Computed values

We ran optB88-vdW on Zr6GeSi [P-6m2] (remark: doubtful: it includes the strain energy of another functional's geometry) and found that its formation energy from the elements is -0.35 eV/atom. We ran revPBE0 on GeGaBiSe [P3m1] (on the lattice of GeGaSbSe) and found that its calculated smallest direct gap is 0.945 eV. When LiHg2GaTe4 [I-42m] is calculated with r²SCANh, the calculated band gap is 1.26 eV. We ran DFT (r2SCAN) on MgPb5SeTe5 [P3m1] and found that its hole effective mass m_h* harmonically averaged over directions is 0.148 m_e.